Task: estimate the r²SCAN result for V5ZnAl4 (P4/mmm).
Answer: magnetization M 0.00 Bohr magnetons per atom

Task: estimate the r²SCAN result for ZnSiP (C2/m, no. 12).
Answer: first-neighbor distance r(Si–P) 2.27 Å and first-neighbor distance r(Zn–P) 2.32 Å

Task: estimate the HSE06 result for NaLaCdBr6 (P-31c).
Answer: calculated bandgap 4.59 eV

Q: What does r²SCAN give for EuDyCuS3 (Pnma, no. 62)?
A: The average Bader volume of Eu is 19.8 Å³, the average Bader volume of Dy is 15.2 Å³, the average Bader volume of Cu is 12.9 Å³ and the average Bader volume of S is 26.5 Å³.

Q: What does r²SCAN give for BaCu2Au3 (P6/mmm, no. 191)?
A: The σ_abs/V for a small spherical nanoparticle in water at λ = 400–700 nm is 31 μm²/μm³ and the σ_abs/V for a small spherical nanoparticle in water at λ = 700–1350 nm is 4.3 μm²/μm³.

Task: estimate the r²SCAN result for MgNi2Zn2 (P4/mbm, no. 127).
Answer: shear modulus G 53.2 GPa, elastic modulus 140 GPa, Poisson ratio (ν) 0.31, mass density 6.87 g/cm³, K 126 GPa and universal anisotropy index A^U 0.89

Task: estimate the r²SCAN result for YAlSi (Cmcm, no. 63).
Answer: electric field gradient (EFG) Vzz at silicon nuclei -2.18 ×10²¹ V/m² and EFG asymmetry parameter η at the Si site 0.88

Task: estimate the r²SCAN result for Zr3GeO (Cmcm, no. 63).
Answer: average QTAIM charge of Zr 1.15 e, average QTAIM charge of Ge -1.95 e and average QTAIM charge of O -1.49 e

Q: What does r²SCAN give for K3NpF6 (P21/c, no. 14)?
A: The magnitude of ms(Np) with SOC is 3.30 μ_B and the total spin moment (SOC included) is 3.88 μB per formula unit.

Q: What does r²SCAN give for La4MgZn2Al (R-3m, no. 166)?
A: The lightness in the CIE L*a*b* color space is 83, the a* coordinate in CIELAB color space is -5, the CIE b* is 4 and the chroma (C*ab) is 6.

Task: estimate the r²SCAN result for Y5Rh4Sn (P4/mmm, no. 123).
Answer: B0 97 GPa

Task: estimate the r2SCAN+U result for CeZr2MoO8 (Cmmm).
Answer: magnetization M 0.00 Bohr magnetons per atom

Task: estimate the r2SCAN+U result for CaGeVO5 (C2/c, no. 15).
Answer: magnetization M 0.00 Bohr magnetons per atom

Q: What does r2SCAN+rVV10 give for FrYS2 (P63/mmc, no. 194)?
A: The E_form is -2.13 eV atom⁻¹.

Q: What does GW (G0W0@r2SCAN) give for ordered ZnSe0.75S0.25 (R3m, no. 160)?
A: The calculated min. direct gap is 2.79 eV, the Z factor at the valence band edge is 0.79, the spectral weight of the quasiparticle peak at the CBM is 0.81, the calculated band gap including spin-orbit coupling is 2.67 eV and the calculated Eg^dir (with SOC) is 2.67 eV.

Q: What does r²SCAN give for ZrAuIn (F-43m)?
A: The B0 is 119 GPa.